DFT results

According to r2SCAN+rVV10, P63/mmc CuS(0001) on Fm-3m LaH2(110) has a minimum interfacial distance of 1.63 Å.
According to r2SCAN+rVV10, tetragonal TaMoN(001)/cubic CdSe(100) has a minimum interfacial distance of 2.43 Å and a dipole-induced potential shift at the interface of -1.06 eV.
According to r2SCAN+rVV10, tetragonal TiAl(101)/orthorhombic RuGa₂(001), fit 2 has a minimum interfacial distance of 2.65 Å and a dipole-induced potential shift at the interface of 0.107 eV.
According to r2SCAN+rVV10, cubic ScAl₃(111)/cubic BaTe(100) has a minimum interfacial distance of 2.81 Å and a dipole-induced potential shift at the interface of 1.25 eV.
At the r2SCAN+rVV10 level, Pm-3m YPd3(100) on Fd-3m C(100), fit 3 shows a minimum interfacial distance of 2.11 Å.
According to r2SCAN+rVV10, hexagonal AuSn(0001)/chalcopyrite AgGaTe₂(101) has a minimum interfacial distance of 2.42 Å and a dipole-induced potential shift at the interface of -0.642 eV.
At the r2SCAN+rVV10 level, body-centered cubic K(111)/enargite-type Cu₃PSe₄(010) shows a minimum interfacial distance of 3.07 Å and a dipole-induced potential shift at the interface of -2.12 eV.
At the r2SCAN+rVV10 level, Pm-3m CoGa(110) on I4mm Pb2ZrTiO6(110) [perovskite (100)] shows a minimum interfacial distance of 2.01 Å and a dipole-induced potential shift at the interface of 1.00 eV.
According to r2SCAN+rVV10, tetragonal MoSi₂(101)/rhombohedral Ge₄As₂Te₇(0001) has a minimum interfacial distance of 2.56 Å and a dipole-induced potential shift at the interface of 0.733 eV.
At the r2SCAN+rVV10 level, tetragonal TiAl(001)/hexagonal MoS₂(0001), fit 2 shows a minimum interfacial distance of 2.31 Å and a dipole-induced potential shift at the interface of -0.400 eV.
According to r2SCAN+rVV10, hexagonal WC(11-20)/cubic GaN(110), fit 2 has a minimum interfacial distance of 1.36 Å and a dipole-induced potential shift at the interface of 0.359 eV.
According to r2SCAN+rVV10, cubic Nb₃Pt(100)/t-HfO₂(001) has a minimum interfacial distance of 2.18 Å and a dipole-induced potential shift at the interface of -0.686 eV.
According to r2SCAN+rVV10, P21/m MoTe2(001) on P63/mmc Al5C3N(0001) has a minimum interfacial distance of 3.20 Å and a dipole-induced potential shift at the interface of 0.524 eV.
According to r2SCAN+rVV10, cubic VN(100)/cubic SnTe(100) has a minimum interfacial distance of 3.04 Å and a dipole-induced potential shift at the interface of -0.301 eV.
At the r2SCAN+rVV10 level, hexagonal Dy(0001)/orthorhombic GeSe(100) shows a minimum interfacial distance of 2.79 Å and a dipole-induced potential shift at the interface of -0.325 eV.
According to r2SCAN+rVV10, Fd-3m Si(111) on P63/mmc InGaO3(10-10), fit 3 has a minimum interfacial distance of 1.66 Å.
At the r2SCAN+rVV10 level, D03-ordered Fe₃Al(111)/trigonal PtS₂(0001) shows a minimum interfacial distance of 2.20 Å and a dipole-induced potential shift at the interface of -1.92 eV.
According to r2SCAN+rVV10, body-centered cubic Nb(111)/hexagonal BaAgSb(0001), fit 2 has a minimum interfacial distance of 2.87 Å and a dipole-induced potential shift at the interface of 2.57 eV.
At the r2SCAN+rVV10 level, I4/m Ti5Se4(100) on F-43m ZnTe(110) shows a minimum interfacial distance of 2.66 Å and a dipole-induced potential shift at the interface of -0.863 eV.
According to r2SCAN+rVV10, cubic ZrRh₃(100)/cubic BaO(100) has a minimum interfacial distance of 2.11 Å and a dipole-induced potential shift at the interface of 3.46 eV.
At the r2SCAN+rVV10 level, CuAu-I-type MnPt(001)/cubic InP(100), fit 2 shows a minimum interfacial distance of 2.36 Å.
At the r2SCAN+rVV10 level, α-Ta(110)/cubic AlSb(110) shows a minimum interfacial distance of 2.67 Å and a dipole-induced potential shift at the interface of 0.577 eV.
At the r2SCAN+rVV10 level, α-Al(100)/cubic ZnGa₂O₄(110) shows a minimum interfacial distance of 1.80 Å and a dipole-induced potential shift at the interface of 0.0840 eV.
According to r2SCAN+rVV10, rhombohedral Y₂C(0001)/skutterudite IrSb₃(110) has a minimum interfacial distance of 2.65 Å.